bismuth monotelluride (BiTe) [Fm-3m, no. 225], (001) in-plane biaxial strain of -1.5% / HSE06 / near-Fermi-level density of states (DOS, window half-width ≈ 0.2 eV): 0.712 states/eV per atom / average electron speed at the Fermi level: 12.89 10⁵ m/s
SnNi3S4 [P-43m, no. 215] / WC / near-Fermi-level density of states (DOS, window half-width ≈ 0.2 eV): 0.880 states/eV per atom
InAl3NSb3 [Pmm2] / SOGGA11 / near-Fermi-level density of states (DOS, window half-width ≈ 0.2 eV): 0.169 states/eV per atom
Zr5MoSi4 [P4/m, no. 83] / SCAN / near-Fermi-level density of states (DOS, window half-width ≈ 0.2 eV): 0.457 states/eV per atom
cubic titanium trialuminide, +1.5% biaxial strain in (001), no Poisson relaxation / WC / near-Fermi-level density of states (DOS, window half-width ≈ 0.2 eV): 0.607 states/eV per atom / average electron speed at the Fermi level: 5.126 10⁵ m/s / strain-induced change in total energy: 5.586 meV atom⁻¹ / mean in-plane stress σ∥ (positive = tensile): 3.712 GPa
ScGaAl2P4 [C2/m] / OFR2 / near-Fermi-level density of states (DOS, window half-width ≈ 0.2 eV): 0.280 states/eV per atom
titanium monoantimonide (TiSb) [P2_13, no. 198] / TM / near-Fermi-level density of states (DOS, window half-width ≈ 0.2 eV): 0.515 states/eV per atom
Ag5Li3 [P4/mmm, no. 123], (110) in-plane biaxial strain of -1% / HSE06 / near-Fermi-level density of states (DOS, window half-width ≈ 0.2 eV): 0.279 states/eV per atom
Lu3PBi2 [P-3m1, no. 164] / r2SCAN / near-Fermi-level density of states (DOS, window half-width ≈ 0.2 eV): 0.184 states/eV per atom
KRuBi2O6 [R3] / PBEsol / near-Fermi-level density of states (DOS, window half-width ≈ 0.2 eV): 0.510 states/eV per atom / electron spin polarization in an energy window around EF: -35.43 %
Ga3BN2P2 [P3m1, no. 156], external pressure of 6 GPa / LDA+SOC / near-Fermi-level density of states (DOS, window half-width ≈ 0.2 eV): 0.112 states/eV per atom
Hf3Pt4 [I4/mmm, no. 139] / MGGAC / near-Fermi-level density of states (DOS, window half-width ≈ 0.2 eV): 0.581 states/eV per atom